{"formula": "orthorhombic CuMnPu2O8", "sg": "Cmmm", "xc": "r2SCAN+U", "volume [Å³ per atom]": 12}
{"formula": "monoclinic C11H14Cl2O", "sg": "P21", "xc": "r2SCAN+rVV10", "volume [Å³ per atom]": 9}
{"formula": "tetragonal CaCoFeF6", "sg": "P42nm", "xc": "r2SCAN+U", "volume [Å³ per atom]": 13}
{"formula": "tetragonal Ac2AgO4", "sg": "I4/mmm", "xc": "r²SCAN", "volume [Å³ per atom]": 17}